Calculated properties

the gas-phase reaction AlF3(OH2) → AlF3 + H2O by a collision-limit estimate on PBE0-D3(BJ) (remark: not checked against measurements) => log10 of an upper bound on the high-pressure rate constant in s⁻¹ (200 °C) 3.0, log10 of an upper bound on the high-pressure rate constant in s⁻¹ (300 °C) 5.3, log10 of an upper bound on the high-pressure rate constant in s⁻¹ (400 °C) 6.9
a-SiO2 with an OH site density of 4.1 sites/nm², bis(ethylbenzene)molybdenum adsorbed on a full inhibitor layer of (dimethylamino)trimethylsilane (bound by SiMe3(NMe2) + H* → SiC3H9* + C2H7N; 2.8 per nm²), less one molecule per cell,, 10 Pa gas pressure, 1.45 nm² cell by transition-state theory on optB88-vdW//r²SCAN+rVV10 (remark: not checked against measurements; one patch of a glass that a learned potential made; the slab has a lower form; with estimated vibrations) => log10 of the equilibrium fractional coverage by the intact molecule, ignoring reactions (250 °C) -4.2
beta-Si3N4 (P63/m), C on Si's site next to Mg on Si's site, charge 0, C1 symmetry, local vibrational mode: the 3rd highest of 4 found about its light atoms, mostly of atoms other than the defect's C, in a phonon gap by DFT (r2SCAN) (remark: its lab check passed, but had no case like this; further local modes may be missing) => isotope shift of the harmonic wavenumber (¹³C in place of ¹²C at the defect's C) -2.2 cm-1
wurtzite CdS (P63mc), Sb on Cd's site by DD-RSH-CAM (remark: a charge may not be stable) => zero phonon line (electron capture at charge +2) 1.93 eV, relaxation energy (electron capture at charge +2) 0.53 eV, mean phonon energy (electron capture at charge +2) 37 meV, lower bound on the Huang Rhys factor (electron capture at charge +2) 14.2, classical barrier to nonradiative capture (electron capture at charge +2) 0.94 eV, emission peak if radiative (electron capture at charge +2) 1.40 eV
Pca2_1 ZrO2 (111) slab in vacuum (8 cation layers), spontaneous polarization along c, positive termination takes up 1 OH⁻ and negative termination 1 H⁺, both per 46 Å² by r²SCAN on r²SCAN+rVV10 geometries (remark: not checked against measurements) => surface energy (mean of both faces, relative to the crystal and free H2O at 0 K) 0.96 J/m2, energy relative to the bulk monoclinic (P21/c) phase and free H2O at 0 K 221.9 meV per cation, energy of the crystal that it was cut from relative to the bulk monoclinic (P21/c) phase 50.0 meV per cation, energy change from the bare film (per pair of charges put on the faces, taking up H2O, negative if favorable) -2.676 eV
gaseous GaHMe2, name: hydridodimethylgallium by ωB97M-V//ωB97X-D3(BJ) (remark: the ion is at best metastable) => Ga 4p share of the extra electron's orbital in the relaxed anion 64 %, Ga 4s share of the extra electron's orbital in the relaxed anion 13 %, H 1s share of the extra electron's orbital in the relaxed anion 8 %, C 2p share of the extra electron's orbital in the relaxed anion 5 %, share of the extra electron's orbital in the relaxed anion that lies outside the free atoms' occupied shells 9 %, root-mean-square radius of the extra electron's orbital in the relaxed anion 2.3 Å
cubic diamond (C), substitutional Ge dopant (Ge_C) by DFT (r2SCAN) => Bader charge of the Ge atom (defect charge 0) 1.69 e
Fe + Ge system (two neutral atoms in free space), putative electronic ground state by scalar-relativistic r²SCAN => highest occupied orbital energy (1.2 Å apart) -4.06 eV, highest occupied orbital energy (1.3 Å apart) -4.24 eV, highest occupied orbital energy (1.4 Å apart) -4.33 eV, highest occupied orbital energy (1.5 Å apart) -4.07 eV, highest occupied orbital energy (1.6 Å apart) -3.97 eV, highest occupied orbital energy (1.8 Å apart) -4.48 eV
clean tungsten (110) versus OH-terminated amorphous SiO2 (4.1 OH/nm²), initial uptake of HfI4 after the inhibitor acetic acid (100 Pa; a layer with a one-molecule gap in each cell wherever it stays), under 10 Pa of precursor by transition-state theory on optB88-vdW//r²SCAN+rVV10 (no better than guessing on published processes) (remark: r2SCAN+rVV10 missed its lab check on sticking probabilities; first steps on ideal surfaces, not a film's selectivity; one patch of a glass that a learned potential made; the limits are for a further step that takes 1 s or no time; the reference surface relaxed to a lower form; the slab has a lower form; this approach missed its lab check on selectivity; uptake on SiO2 may be too high; uptake on W(110) is rough) => lower limit of log10 of the uptake rate on W(110) over that on SiO2 (150 °C) -30.3, upper limit of log10 of the uptake rate on W(110) over that on SiO2 (150 °C) -18.9
gas-phase reaction SiCl3(CH2CH2CH3) + SiH3OSiOSiH3 → SiCl(OSiH3)2(SiCl2(CH2CH2CH3)), second reactant: a molecular model of a twofold Si, which is a silylene; surface modeled: silica by ωB97X-D3(BJ) => Si-Cl distance (broken bond, in the product) 3.51 Å, Si-Cl Mayer bond order (broken bond, in the product) 0.03
V_O defect in the interface region of a-HfO2 on a-InGaZn4O7, 2.9 Å into the amorphous InGaZn4O7 from interface 2, total charge 0, reaction: the O vacancy + H2 → 2 H on its cations by r²SCAN + transition-state theory with a kT/h prefactor (remark: one path at one site in one model; not checked against measurements) => log10 of the zero-point-corrected reverse rate per second (at 125 °C) -4.2, log10 of the zero-point-corrected reverse rate per second (at 400 °C) 3.0
Se_Pd point defect in a free-standing Cairo-pentagonal PdSe2 monolayer by dielectric-dependent range-separated hybrid r²SCAN => most stable charge with Fermi level in mid gap 0.00 e, highest stable charge 1 e, lowest stable charge -1 e
SiHN(C(CH3)(NCH(CH3)2))(CH(CH3)2)* → SiN(C(CH3)(NCH(CH3)2))(CH(CH3)2)* + H* on the Co/Si-terminated CoSi(100) surface by optB88-vdW//rev-vdW-DF2 (remark: not checked against measurements) => reaction energy (each species adsorbed separately) 0.25 eV
Hf0.75Zr0.25O2 in the polar orthorhombic phase (space group Pca2_1, No. 29) with uncompensated V_O on 6.25% of O sites, cell and ions relaxed to zero stress, single Hf24Zr8O60 SQS cell, single-domain state, 1 along the long axis, 3 along P measured from the fluorite phase by r²SCAN+rVV10 (remark: not checked against measurements) => piezoelectric constant e33 -1.86 C/m², piezoelectric constant e31 -1.20 C/m², piezoelectric constant e32 -1.43 C/m², piezoelectric constant e15 -0.11 C/m², piezoelectric constant e24 0.62 C/m²
amorphous InGaZnO4 cooled from the melt at 270 K/ps, O atom (bonded to 1 In and 2 Ga; to 1 In, 2 Ga and 1 Zn without the defect; 1.71 Å from the defect) at interstitial H (charge -1; as a hydroxyl; nearest metals Zn at 2.1 Å, Ga at 2.3 Å, Ga at 2.5 Å, In at 2.9 Å and In at 3.2 Å) by DFT (r2SCAN) (remark: such values missed their lab check; a learned potential made the glass; metals trap two of the electrons, and in HSE06 such forms are almost never as stable as charge +1; includes a lasting rearrangement of the glass; the sign means little, as η is near 1) => quadrupole coupling C_Q of ¹⁷O -3.87 MHz, field-gradient asymmetry η 0.91
cubic CoAl (Pm-3m), freestanding (110) thin film (t = 1.2 nm), 6 layers of atoms, upper face decorated with ordered nitrogen adatoms at an areal density of 8.9 nm⁻² by r²SCAN on rescaled PBEsol geometries => density of states at the Fermi level (per atom of the conductor) 0.379 states/(eV atom)
interstitial F segregated to the NiAl(110)/3C-SiC(111) interface with Si termination of the SiC, 1 solute per 1.16 nm², 10:14 surface unit cell match, twist angle 10.9°, SiC strain 1.4% and -0.6% by DFT-PBEsol (remark: the same calculation in r2SCAN missed its lab check; an idealized interface, with no sites tried inside the SiC) => Rice-Wang change in the work of separation per solute atom (negative if embrittling) (solute on the NiAl fracture surface) -1.17 eV
antipolar orthorhombic (Pbca) HfO2 with In on 6.25% of the cation sites and Ta on 6.25% of the cation sites, stress-free, one quasi-random Hf28In2Ta2O64 cell by DFT (LDA) (remark: not checked against measurements) => shortest edge of the pseudocubic cell 4.947 Å, middle edge of the pseudocubic cell 5.002 Å, longest edge of the pseudocubic cell 5.174 Å
interstitial O near the interface of amorphous SiO2 on amorphous InGaZnO4, 1.6 Å into the amorphous SiO2 from interface 2, bonded to 2 O at charge +2, bonded to 2 Si at charge -2 by hybrid DFT (HSE06) (remark: one site in one model; the defect moves or rebonds away from this site) => net spin moment (charge state -2) 0.00 μB, length of the O atom's shortest bond, to Si (charge state -2) 1.586 Å, intrinsic atomic orbital (IAO) charge of the O atom (charge state -2) -0.90 e
α-Al2O3 (R-3c), Hf on Al's site next to interstitial H, charge 0, atom: Hf with 1 H at 1.73 Å and 6 O at 2.01 to 2.18 Å, part of the defect by DFT (r2SCAN) => Bader charge of Hf (ground state) 2.45 e
polar o-Hf0.5Zr0.5O2 co-doped on the cation sublattice with La (6.25%) and Ta (6.25%), fully relaxed, one Hf14Zr14La2Ta2O64 SQS, lowest unconstrained polarization switching pathway found for 32 f.u. by HSE06 on r²SCAN+rVV10 geometries => computed band gap (at the transition state) 5.40 eV
bare Mo(110), full inhibitor layer of benzotriazole (bound by benzotriazole → C6H5N3*), 1.54 nm² cell, 2.0 molecules per nm² by optB88-vdW//r²SCAN+rVV10 (remark: r2SCAN+rVV10 missed its lab check on layers' densities and losses; sensitive to the site) => mean reaction energy per molecule -5.38 eV, reaction energy of putting back the most weakly held molecule -5.20 eV
the reaction RhCp(CO)2* → RhCp(CO)* + CO* on Rh(111) precovered with 12.7 H per nm², 1.57 nm² cell by harmonic transition-state theory on RPBE//rev-vdW-DF2 (remark: may be too fast, as any rise to the separated fragments isn't counted) => log10 of the forward rate constant in s⁻¹ (200 °C) 11.1, log10 of the forward rate constant in s⁻¹ (300 °C) 11.5, log10 of the forward rate constant in s⁻¹ (400 °C) 11.7, log10 of the reaction probability per collision from the gas (300 °C, if the layer doesn't block it) -1.3
antipolar orthorhombic (Pbca) HfO2, clamped to the polar phase's (011) plane at -2% biaxial strain, in its own lowest orientation by r²SCAN+rVV10 => effective coordination number of Hf 6.9, mean bond length of Hf 2.120 Å, effective coordination number of O 3.5, mean bond length of O 2.118 Å
AlCl-covered Co(0001), 0.85 nm² of surface per periodic cell by rev-vdW-DF2 => work function (1.2 per nm²) 5.49 eV, mean Bader charge per adsorbate (1.2 per nm²) 0.82 e, work function (5.9 per nm²) 5.25 eV, mean Bader charge per adsorbate (5.9 per nm²) 0.89 e, work function (7.1 per nm²) 5.39 eV, mean Bader charge per adsorbate (7.1 per nm²) 0.92 e
gas-phase dissociation SiF3(hfac)⁻ → SiF3⁻ + hfac, hfac: hexafluoroacetylacetonato by ωB97M-V//ωB97X-D3(BJ) (remark: not checked against measurements) => dissociation energy at 0 K 4.97 eV
Si(110) with a full monolayer of H in on-top sites, band of the bend of SiH bonded to three Si (6 modes per cell) at the reacting site before the step Si-H* + SiMe3(NMe2) → Si-SiMe3* + HNMe2, cell covering 1.3 square nanometres by r²SCAN+rVV10 => harmonic wavenumber of the band's lowest mode 615 cm-1, harmonic wavenumber of the band's highest mode 636 cm-1
Pt adatom on Al(111) by transition-state theory on PBEsol with r²SCAN+rVV10's prefactor (remark: the same calculation in r2SCAN+rVV10 missed its lab check on barriers; the prefactor is assumed, and may be tenfold off) => rate per path of exchange with a surface atom (25 °C) 150000 s⁻¹, rate per path of exchange with a surface atom (100 °C) 4.2e+06 s⁻¹, rate per path of exchange with a surface atom (250 °C) 1.9e+08 s⁻¹, rate per path of exchange with a surface atom (400 °C) 1.6e+09 s⁻¹
solid-to-gas transition of Mn2(CO)10, molecular crystal, space group C2/c, Z = 2 in the primitive cell by rev-vdW-DF2 (remark: this method missed its lab check on differences between like compounds; this functional's sublimation energies depend on the pseudopotentials) => static sublimation energy (no vibrations) 83.6 kJ/mol, sublimation enthalpy at 298 K 78.8 kJ/mol, energy to separate the crystal into unrelaxed molecules 91.4 kJ/mol, energy change of a free molecule on relaxing from its shape in the crystal -7.8 kJ/mol
dimerized Ge(100)-(2×1), θ(H) = 1 ML, one H on every dimer atom, reaction Ge-H* + SiCl4 → Ge-SiCl3* + HCl (ligand exchange on a hydrogen-ended surface), cell cross-section 1.28 nm² parallel to the surface by transition-state theory on RPBE//r²SCAN+rVV10 (remark: not checked against measurements) => log10 of the rate of crossing the barrier in s⁻¹ (from the gas at 1 Torr, per free site, 100 °C) -30.1, log10 of the rate of crossing the barrier in s⁻¹ (from the gas at 1 Torr, per free site, 200 °C) -23.2, log10 of the rate of crossing the barrier in s⁻¹ (from the gas at 1 Torr, per free site, 300 °C) -18.7, log10 of the rate of crossing the barrier in s⁻¹ (from the gas at 1 Torr, per free site, 400 °C) -15.5
amorphous MoO3, OH coverage 4.1 nm⁻² (native MoOx model), tricarbonyl(trimethylenemethane)ruthenium adsorbed on a full inhibitor layer of 3-hexyne (bound by hexyne + H* → C6H11*; 2.7 per nm²), 10 Pa gas pressure, 1.46 nm² cell by transition-state theory on r²SCAN+rVV10 (remark: not checked against measurements; one patch of a glass that a learned potential made; with estimated vibrations) => log10 of the equilibrium fractional coverage by the intact molecule, ignoring reactions (250 °C) -9.3
rhombohedral GeTe, B atom occupying a Ge lattice site (B_Ge) by DD-RSH-CAM => distance from the B atom to its nearest neighbour, Te (charge +1) 2.20 Å, displacement of the B atom from the lattice site (charge +1) 1.11 Å, distance from the B atom to its nearest neighbour, Te (charge 0) 2.26 Å, displacement of the B atom from the lattice site (charge 0) 0.86 Å, distance from the B atom to its nearest neighbour, Te (charge -1) 2.41 Å, displacement of the B atom from the lattice site (charge -1) 0.46 Å